Crystal & Symmetry & Functional & Remark & Formation energy [eV per atom] \\
\hline
VRe3 & Cmmm & SCAN & doubtful: it includes the strain energy of another functional's geometry & -0.08 \\